At the optB88-vdW level, MgHg2Te3 [P-3m1] shows a density of states within about 0.2 eV of the Fermi energy of 0.556 states/eV per atom. At the SCAN level, rock-salt niobium(IV) carbide shows a density of states within about 0.2 eV of the Fermi energy of 0.352 states/eV per atom and a Fermi velocity averaged over the Fermi surface of 8.420 10⁵ m/s. According to DFT (PBEsol), Cd₄MgIn₃ [R3̄m, No. 166] has a density of states within about 0.2 eV of the Fermi energy of 0.397 states/eV per atom, a stiffness matrix element C11 of 47.92 GPa, a stiffness matrix element C12 of 45.41 GPa, a stiffness matrix element C13 of 42.93 GPa, a stiffness matrix element C33 of 57.97 GPa and a stiffness matrix element C44 of -1.68 GPa. According to rMS-RPBEl, TiZr2N [Immm] has a density of states within about 0.2 eV of the Fermi energy of 0.706 states/eV per atom and a Fermi velocity averaged over the Fermi surface of 3.026 10⁵ m/s. According to r2SCAN meta-GGA, CoPtSi [P63/mmc] has a density of states within about 0.2 eV of the Fermi energy of 0.548 states/eV per atom. According to AM05, CoO [P42/mmc] has a density of states within about 0.2 eV of the Fermi energy of 1.187 states/eV per atom, a Fermi velocity averaged over the Fermi surface of 1.479 10⁵ m/s, a spin polarization near the Fermi level of -64.06 % and a largest on-site spin moment of 0.516 μB. Experimentally, CoO (NaCl type) has an ordered moment of 3.8 μB (for Co, low temperature, type 2 structure, moment 11.5 deg from [001], neutron diffraction). According to HISS, Pt₅PbP [P4/mmm, No. 123] has a density of states within about 0.2 eV of the Fermi energy of 0.243 states/eV per atom. According to DFT (PBEsol), Sr2ZrPt3Sb4 [P-4m2] (-2.4% biaxial strain in the (001) plane) has a density of states within about 0.2 eV of the Fermi energy of 0.456 states/eV per atom and an average in-plane stress (tensile positive) of -2.442 GPa. At the DFT-LDA level, IrGe [F-43m] shows a density of states within about 0.2 eV of the Fermi energy of 0.398 states/eV per atom, a Fermi velocity averaged over the Fermi surface of 8.167 10⁵ m/s and a structural energy difference relative to the Pnma form of 610.0 meV atom⁻¹. At the DFT-LDA level, Co2NiAl5 [I4mm] (-2.4% uniaxial strain along [100]) shows a density of states within about 0.2 eV of the Fermi energy of 0.551 states/eV per atom. At the HSE06 hybrid DFT level, MgPd₂Ag [Fm3̄m, No. 225] shows a density of states within about 0.2 eV of the Fermi energy of 0.175 states/eV per atom, a Voigt–Reuss–Hill shear modulus of 30.07 GPa, a modulus of elasticity (Hill average) of 82.85 GPa, a structural energy difference relative to the P4/mmm form of -2.65 meV atom⁻¹ and a Poisson's ratio (Voigt–Reuss–Hill average) of 0.378. At the r2SCAN meta-GGA level, ScCoZn [Imma, No. 74] (-1% isotropic strain within the (100) plane) shows a density of states within about 0.2 eV of the Fermi energy of 0.664 states/eV per atom, a strain energy Es of 2.104 meV atom⁻¹ and an average in-plane stress (tensile positive) of -2.114 GPa. At the DFT (PBEsol) level, dihafnium silicide [I4/mcm, No. 140] shows a density of states within about 0.2 eV of the Fermi energy of 0.410 states/eV per atom, a Voigt–Reuss–Hill shear modulus of 105.2 GPa, a modulus of elasticity (Hill average) of 255.4 GPa, a stiffness matrix element C11 of 266.7 GPa, a stiffness matrix element C12 of 93.22 GPa and a stiffness matrix element C13 of 83.16 GPa. According to r2SCAN meta-GGA, Ni₇GaAs₂ [I4/mmm, No. 139] has a density of states within about 0.2 eV of the Fermi energy of 0.439 states/eV per atom. According to r2SCAN meta-GGA, TaAg₈ [I4/mmm, No. 139] (at a pressure of 6 GPa) has a density of states within about 0.2 eV of the Fermi energy of 0.370 states/eV per atom. At the DFT-LDA level, Mo3Rh [Pm-3n] shows a density of states within about 0.2 eV of the Fermi energy of 1.299 states/eV per atom.